Crystal; Space group; Method; Lightness (L*); Color coordinate a*; CIE b*; C*
HfTaPt4; No. 12; DFT-r2SCAN; 72; 0.00; -4; 4
Ag3Pd3Se8; No. 166; DFT-r2SCAN; 76; 0.00; 0.00; 0.00
Y3Bi2Te; P-3m1; r2SCAN+rVV10; 68; -3; 0.00; 3
Ca6Al2Bi; Immm; DFT-r2SCAN; 76; -1; -3; 3